orthorhombic Bi3FeO6 (space group Cmc21, #36) | r2SCAN | highest magnetic moment on any atom 3.59 μ_B | μ0M 0.00 T | magnetic energy difference ΔE = E_other − EFM (lowest-energy other order) -6 meV per magnetic atom
monoclinic IrO4Sr (space group C2/c, #15) | r2SCAN | bulk modulus B0 74 GPa
cubic InRh7 (331) surface (space group Fm-3m, #225) | r2SCAN | surface energy γ 2.2 J/m2
orthorhombic CaO4Ti2 (space group Cmcm, #63) | r2SCAN | bulk modulus B0 195 GPa
monoclinic Co2Ga3La3 (001) surface (space group C2/m, #12), spin polarization neglected | PBEsol | work function Φ 3.0 eV
orthorhombic BaGeN2 (space group Cmce, #64) | AFQMC on cohesion (against r²SCAN) | cohesive energy correction ΔE_coh from AFQMC 0.02 eV/atom
A-type lanthanum sesquioxide | r²SCAN+rVV10 | magnetic moment per atom 0.0 μB/atom
NiSnSb2 (space group P-1) | HSE06 | computed band-gap energy 0.0 eV
Ho3ScO6 (space group R-3) | r2SCAN | critical tensile strain εc at peak stress 18 % | σ_ideal (tension ∥ c) 23.6 GPa
PbSb2O6-type calcium metaantimonate (2-1-12) surface | r2SCAN | surface energy γ 1.2 J/m2
BiInTe2 (space group R-3m) | r²SCAN+rVV10 | ρ_calc 7.33 g/cc | E_hull (compound itself excluded from the hull) 44 meV per atom | cohesive energy 2.84 eV/atom | total DOS at the Fermi energy 0.03 per eV per atom
tetragonal NbO6V2 (space group P42/mnm, #136) | r2SCAN (remark: the magnetic order is undecided) | highest magnetic moment on any atom 1.17 μ_B | μ0M 0.37 T | magnetic energy difference ΔE = E_other − EFM (lowest-energy other order) 0.0 meV per magnetic atom